Simulation summary

Ti3VO6 (R3) by PBEsol -> mixing enthalpy with respect to R-3c V2O3 and R-3c Ti2O3 -9.311 meV/atom, ν_VRH 0.331, speed of sound (longitudinal, polycrystalline) 8.491 km s⁻¹, transverse acoustic velocity v_T in polycrystalline form 4.271 km s⁻¹, Debye temperature Θ_D from the average sound velocity 660.8 K